Computed values

When monoclinic ThCoLaS5 [Cc] is calculated with r²SCAN+rVV10, the heat of formation is -1.71 eV atom⁻¹.

When triclinic NbOF [P-1] is calculated with r2SCAN, the heat of formation is -2.83 eV atom⁻¹.

When rhombohedral UMn2HgO6 [R3] is calculated with r²SCAN+U+rVV10, the heat of formation is -2.20 eV atom⁻¹.

We ran r²SCAN+U on Fe2Ti2O7 [C2/m] and found that its heat of formation is -2.54 eV atom⁻¹.